DFT results

* normal spinel Ga₂MnO₄: revPBE (remark: doubtful: it includes the strain energy of another functional's geometry) ΔHf -1.68 eV atom⁻¹
* TaMoS3Se in P3m1: LDA (remark: doubtful: it includes the strain energy of another functional's geometry) ΔHf -1.06 eV atom⁻¹
* Si3GeO8 in C2: SevenNet-l3i5 (machine-learned potential) ΔHf -2.50 eV atom⁻¹
* Li4GeO4 in Cmcm: r2SCAN+D3(BJ) (remark: doubtful: it includes the strain energy of another functional's geometry) ΔHf -2.22 eV atom⁻¹